First-principles data

r2SCAN, with a whole hole run on LiBC (P6_3/mmc), element: C, hole: whole finished: C K-edge E0 (first inflection, FCH) = 283.3 eV, photon energy of the first C K-edge NEXAFS peak (FCH) = 284.1 eV, cross-section σ at the first carbon K-edge NEXAFS peak with a full 1s hole = 0.974 Mb, C K-edge XANES main peak position with a full core hole = 290.5 eV